With HSEsol+SOC, we obtain for a (11-20) film of BaSrCu2Si2 (thickness ≈ 8 Å, Ca substituted for the outermost Ba) an IP of 3.73 eV. Calculations on the (001) surface of Ba2SnTe3 [C2/c] (9.0 Å film) with HISS yield an electron affinity χ of 1.91 eV. With r2SCAN, we obtain for rhombohedral BaNiGa2(10-10) surface [R-3m, No. 166] (3.6-Å-thick slab) a specific surface energy of 1.04 J/m^2. With PBEsol+DMFT, we obtain for hexagonal BaRuO3 (barium ruthenium trioxide) [P63mc, No. 186] a largest paramagnetic-state d-shell local moment at long times of 0.765 μB and a largest instantaneous d-shell magnetic moment of 1.661 μB. Calculations on the (100) surface of Zr3CoGe2 [Pnma] (16.0 Å film) with HSEsol (remark: doubtful: it includes the strain energy of another functional's geometry) yield a specific surface energy of 1.94 J/m^2. With r2SCAN, we obtain for a neutral hydrogen vacancy defect in rhombohedral CaZnAsH [R-3m, No. 166] (calculated in a cell of 56 atoms) a net spin magnetization integrated over the cell of 1 μB and a max. atomic spin moment ms of 0.114 μB. Calculations on tetragonal Pt2CuZn(1 0 0) surface [I4/mmm, No. 139] (4.0-Å-thick slab) with r2SCAN yield a theoretical band-gap energy of 0.00 eV. With BLYP, we obtain for cobalt-site bismuth in Heusler Co2MnGa (sublattice concentration 1/16) (remark: doubtful: it includes the strain energy of another functional's geometry) an energy of substitution of 3.60 eV.